{"formula": "RbGaPH(11-20) surface", "sg": "P3m1, #156", "case": "3.9 Å thick", "xc": "HSE", "theoretical band gap [eV]": 2.71}
{"formula": "MoVS3Se", "sg": "Pmm2, #25", "case": "neutral S-on-Se antisite defect, 24-atom host supercell", "xc": "mBEEF", "density of states within about 0.4 eV of the Fermi level [states/eV per atom]": 0.477}
{"formula": "BaCuSn", "sg": "P-6m2, #187", "case": "neutral Sn interstitial, vs. pure elements, 24 atoms/cell", "xc": "PET-OMat-S (machine-learned potential)", "defect formation energy [eV]": 0.10}
{"formula": "ordered In0.5Ga0.375Al0.125As", "sg": "Pm, #6", "case": "neutral In vacancy defect (site 3 of 4), 32-atom host supercell", "xc": "HSE", "remark": "doubtful: the moment doesn't fit the electron count, so bands are partly filled on this k-mesh", "theoretical gap between filled and empty levels [eV]": 0.000, "net spin moment of the cell [μB]": 2, "largest spin moment on one atom [μB]": 0.388}
{"formula": "ScRuPtSn(100) surface", "sg": "I-4m2, #119", "case": "4.3 Å thick", "xc": "vdW-DF3-opt1", "theoretical band gap [eV]": 0.00}
{"formula": "PdNb2S2Se4", "sg": "C2/m, #12", "case": "neutral Se vacancy defect (next to 2 Nb and 1 Pd), vs. pure elements, 27 atoms/cell", "xc": "SevenNet-l3i5 (machine-learned potential)", "remark": "doubtful: it includes the strain energy of another functional's geometry", "defect formation energy [eV]": 1.41}
{"formula": "TiCoNiCu", "case": "slab model of the (110) surface, roughly 8 Å in thickness, outermost Cu sites occupied by Ag", "xc": "r²SCAN", "net moment [μB/atom]": 0.17}
{"formula": "ZrVGe", "sg": "I4/mmm", "case": "(001) surface, 14.4 Å film", "xc": "r²SCAN", "density of states within about 0.2 eV of the Fermi level [states/eV per atom]": 0.561}
{"formula": "ordered Ag2Te0.5Se0.5S2", "sg": "Cm, #8", "xc": "HSE", "remark": "doubtful: it includes the strain energy of another functional's geometry", "energy of mixing from Ag4TeSe5 and Ag4TeS5 in the I4/m structure [meV/atom]": -0.834}
{"formula": "Sr2AuGa4Ge3", "sg": "P-4m2", "case": "Hg substituting for Au, 1 in 4", "xc": "r²SCAN", "lattice constant a [Å]": 4.650, "lattice constant c [Å]": 10.11, "mean distance from the doped site to its 4 nearest neighbours [Å]": 2.731, "change in volume per atom [%]": 0.658}
{"formula": "Ti3Sn", "sg": "Pm-3m, #221", "case": "Zr dopant on a Sn site, on 1 of 8 sublattice sites", "xc": "r2SCAN-L", "density of states within about 0.4 eV of the Fermi level [states/eV per atom]": 1.390}
{"formula": "ZrTi6Ge4", "sg": "R-3m, #166", "xc": "PET-OMat-S (machine-learned potential)", "volume [Å³/atom]": 16.7}
{"formula": "NiAg2Cu4", "sg": "I4mm, #107", "case": "neutral Ni-on-Cu antisite defect (next to 12 Cu and 1 Ni), 35-atom host supercell", "xc": "GGA-PBEsol", "density of states within about 0.4 eV of the Fermi level [states/eV per atom]": 0.513}
{"formula": "Ta3NbV(100) surface", "sg": "C2/m, #12", "case": "6.6 Å thick", "xc": "HSE", "work function [eV]": 3.61}
{"formula": "GaPSe4", "sg": "P-42c", "case": "Te substituting for Se, 1 in 32", "xc": "DFT-LDA", "remark": "doubtful: it includes the strain energy of another functional's geometry", "substitution energy [eV]": 0.43}
{"formula": "Ac2SH4", "sg": "R-3m, #166", "case": "neutral H vacancy defect (11-fold site), 49-atom host supercell", "xc": "GGA-PBEsol", "net spin moment of the cell [μB]": 1, "largest spin moment on one atom [μB]": 0.033}